First-principles data

[r²SCAN+rVV10] Hf2RhIrBi2 intermetallic in P-4m2, (112) surface: work function φ = 4.1 eV
[r²SCAN+rVV10] Sr2Ag2Hg2Nb3O10 in Cmmm: ΔE_f = -2.4 eV/atom
[PBEsol, with the gap widened to HSE06's] WMoS4 in P-6m2, carriers: holes: ion-clamped dielectric constant (E_g increased to the HSE06 value) = 10.4, static dielectric constant with the band gap corrected to the HSE06 value = 10.4
[r2SCAN meta-GGA] NiCuBe2 intermetallic in Fm-3m: density ρ = 6.38 g/cm3, formation energy ΔE_cp relative to the most competing phases = 25 meV per atom, cohesive energy (E_coh) = 4.30 eV/atom, density of states at the Fermi level = 0.36 per eV per atom
[r2SCAN meta-GGA] cobalt platinum beryllium silicide (Co2Pt6BeSi3) in F-43m: density ρ = 13.45 g/cm3, formation energy ΔE_cp relative to the most competing phases = 65 meV per atom, cohesive energy (E_coh) = 5.70 eV/atom, density of states at the Fermi level = 0.28 per eV per atom
[r²SCAN+rVV10] bismuth tin telluride (Bi2SnTe4) in R-3m, (0001) surface: ionization energy = 5.2 eV
[phonons alone in PBEsol, at 300 K] sodium calcium nitride (Na5Ca2N) in R-3m: electron λ_mfp(300 K) = 28.9 nm
[DFT (PBEsol)] ordered Hf0.25Ti0.75N in Pm-3m: Allen–Dynes logarithmic average frequency = 30.3 meV, intrinsic London penetration depth = 34 nm, ξ_clean = 53 nm, relative spread of the superconducting gap Δ_k across the Fermi surface = 38 %, λ⟨ω²⟩ = 1122 meV²
[DFT-LDA] ordered Hg0.5Zn0.5I2 in I-4: bulk elastic modulus = 15 GPa
[r²SCAN+rVV10] ordered Cs2ZnSn0.5Ge0.5Te4 in F222: density ρ = 4.90 g/cm3, formation energy ΔE_cp relative to the most competing phases = 1 meV per atom, cohesive energy (E_coh) = 2.90 eV/atom
[r2SCAN meta-GGA] L10 MnGa in P4/mmm: shear modulus = 67 GPa, Young's modulus E = 165 GPa
[r2SCAN meta-GGA] ordered In0.75Ga0.25S in Pm: ΔE_f = -0.7 eV/atom
[PBEsol, with the gap widened to HSE06's] γ-silver iodide, carriers: holes: ion-clamped dielectric constant (E_g increased to the HSE06 value) = 4.6, static dielectric constant with the band gap corrected to the HSE06 value = 6.5
[r²SCAN+U, with HSE06's ε∞] Ba4NiO5 in P4/nmm: ε(0) = 39
[DD-RSH-CAM with spin-orbit coupling] ordered PbZr0.5Ti0.5O3 in Amm2: computed excess of the smallest direct bandgap over the fundamental bandgap at the DD-RSH-CAM level = 0.11 eV
[r²SCAN+U] NbWO5 in C2/c: net magnetic moment μ = 0.0 μB/atom
[r2SCAN meta-GGA] magnesium zinc oxide (MgZn2O3) in P6_3mc, (11-20) surface: γ_surf = 1.3 J/m^2
[r²SCAN+U] TiNb3O6 in P6322: ΔE_f = -2.8 eV/atom
[r2SCAN meta-GGA] calcium lanthanum silver selenide (CaLaAgSe3) in Pnma: ΔE_f = -1.8 eV/atom
[strained cells' stresses (r²SCAN)] Cu3Au3Nb2Te8 in R3m, temperature: 600, bands: hse06, carriers: holes, doping: 19: P-wave modulus M as provided to AMSET = 59 GPa
[r2SCAN meta-GGA] zirconium palladium tin antimonide (Zr4Pd4Sn3Sb) in P-43m: net magnetic moment μ = 0.0 μB/atom
[r2SCAN meta-GGA] thallium yttrium bismuth oxide (Tl8YBi7O16) in P2: bulk elastic modulus = 18 GPa
[r2SCAN meta-GGA] Nb2MnCo2NiSb3 in Imm2: ΔE_f = -0.3 eV/atom
[r²SCAN+U] Na2FeRhO4 in P2/m: ΔE_f = -1.6 eV/atom